First-principles data

Calculations on the reaction O-[C2H6ClSi]* + Hf(NMe2)4 → O-Hf(NMe2)3* + [C2H6ClSi]NMe2 (Hf(NMe2)4 = tetrakis(dimethylamido)hafnium) at a full inhibitor layer of dichlorodimethylsilane (bound by SiMe2Cl2 + H* → SiC2H6Cl* + HCl; 3.3 per nm²) on amorphous HfO2 film surface with an areal OH density of 6.7/nm² (1.19 nm² surface unit cell) with HSE06-D3(BJ)//r2SCAN+rVV10 (remark: not checked against measurements; a higher saddle may lie on the way; an unconfirmed saddle; one patch of a glass that a learned potential made) yield an ETS − E(separated reactants) of 0.86 eV and an activation barrier relative to the adsorbed state of 1.64 eV.